Computed values

We ran PBEsol on a MoPt2Ag(110) slab (space group P4/mmm) (thickness t = 5.9 Å) and found that its surface energy γ is 2.37 J m-2.
When Sb4As2TeS3 (space group Cm) is calculated with rev-vdW-DF2, the mean atomic volume is 25.9 Å^3/atom.